Simulation summary

## W(110) with an adlayer of Br atoms, surface cell area 1.14 nm²
optB88-vdW//rev-vdW-DF2 results
adlayer formation energy per adsorbate at 8.8/nm², with gas-phase Br$_{2}$ as the reference state: -2.23 eV
adlayer formation energy per adsorbate at 10.5/nm², with gas-phase Br$_{2}$ as the reference state: -1.95 eV

## amorphous InGaZnO$_{4}$ with a low mass density of 5.53 g cm⁻³, 24 Ga atoms, pristine, quenched model 1
DFT (r2SCAN) results
remark: such values missed their lab check; a learned potential made the glass
all-site mean magnitude of C_Q (eQV_zz/h) for ⁷¹Ga: 15.5 MHz
⟨abs(C_Q)⟩ of ⁷¹Ga over the 20 sites with 4 Ga–O bonds each: 15.2 MHz
⟨abs(C_Q)⟩ of ⁷¹Ga over the 4 sites with 5 Ga–O bonds each: 17.0 MHz

## gaseous HfH3, name: hafnium trihydride
binary-encounter-Bethe (BEB) theory on Hartree-Fock orbitals with an ωB97M-V threshold results
remark: not checked against measurements; Hartree-Fock's electronic state may differ from DFT's
σ$_{ion}$ (total, electron impact, 8 eV): 0.0390 Å²
σ$_{ion}$ (total, electron impact, 10 eV): 0.318 Å²
σ$_{ion}$ (total, electron impact, 12 eV): 0.808 Å²
σ$_{ion}$ (total, electron impact, 15 eV): 2.17 Å²
σ$_{ion}$ (total, electron impact, 20 eV): 3.98 Å²
σ$_{ion}$ (total, electron impact, 30 eV): 5.81 Å²

## gas-phase reaction YCl3 + NH3 → YCl2(NH2) + HCl
r2SCAN-D4//PBE0-D3(BJ) results
remark: not checked against measurements
ΔrH(298 K): 110.6 kJ mol⁻¹

## the gas-phase dissociative electron attachment e⁻ + SeH(SH) → Se(SH) + H⁻
r2SCAN-D4//ωB97X-D3(BJ) results
remark: not checked against measurements
0 K thermochemical limit for the reaction: 2.05 eV

## hydroxylated m-ZrO$_{2}$(-111), bridging OH coverage 4.5 nm⁻², reaction O-H* + RuCpEt(CO)2 → O-RuEt(CO)2* + CpH (RuCpEt(CO)2 = dicarbonyl(cyclopentadienyl)(ethyl)ruthenium), 1.33 nm² supercell
ωB97M-V//r2SCAN+rVV10 results
remark: r2SCAN+rVV10 missed its lab check on barriers
activation energy E$_{a}$ referenced to the adsorbed state: 1.76 eV
E$_{TS}$ relative to the separated reactants: 0.80 eV

## oxygen vacancy in amorphous gallium–zinc oxide (Ga:Zn atomic ratio 1:5)
DD-PBE0 results
remark: a learned potential made the glass; not checked against measurements; in r2SCAN it would probably ionise first at most sites; a larger cell would probably lower r2SCAN's barrier at most sites
σ$_{sites}$ of the minimum single-hop vacancy hopping barrier, q = 0: 0.62 eV

## bare (111)-oriented copper surface, I atom (bonded to Hf, and to 3 Cu of the surface; one of 2 alike) of intact adsorbed HfI4, coverage 1.14 × 10¹⁴ cm⁻²
r2SCAN on r2SCAN+rVV10 geometries results
Bader charge on I in the ground state: -0.45 e
Bader charge of I with the core hole (hole charge included): -0.02 e
increase in the adsorbate's Bader electron population with the core hole (an overestimate of the charge transfer): 0.72